With r2SCAN+rVV10, we obtain for La$_{4}$BiTeS$_{2}$ (space group Imma) a wavelength at the reflectance minimum of 660 nm and a minimum reflectance of the dip of 23 %.
With r2SCAN meta-GGA, we obtain for Sr6Au5Sn (space group Immm) a wavelength at the reflectance minimum of 450 nm and a minimum reflectance of the dip of 24 %.
With r2SCAN meta-GGA, we obtain for Y$_{3}$Pd$_{4}$Si$_{4}$ (space group Immm) a wavelength at the reflectance minimum of 410 nm and a minimum reflectance of the dip of 29 %.
With r2SCAN meta-GGA, we obtain for MgZn2-type DyOs$_{2}$ a wavelength at the reflectance minimum of 480 nm and a minimum reflectance of the dip of 56 %.